* monoclinic ordered GeS0.25Se0.5Te0.25 (space group Pm), +1.2% uniaxial strain along [100]: rev-vdW-DF2 volume 24.2 Å3/atom
* SiGe (space group Pmna), -3% biaxial strain in the (001) plane: PBEsol computed E_g 0.00 eV [experimental value: Si0.5Ge0.5 (alloy, amorphous): optical gap 1.43 eV (film, hydrogenated a-Si,Ge:H, about 50 at.% Ge, magnetron sputtered, Tauc plot)]
* orthorhombic SbSCl (space group Pnma): r2SCAN+D3(BJ) electron effective mass 0.66 m_e
* MgAl2S2Se2 (space group R-3m), -0.8% biaxial strain in the (0001) plane: PBE+D3(BJ) (remark: doubtful) electron effective mass 0.43 m_e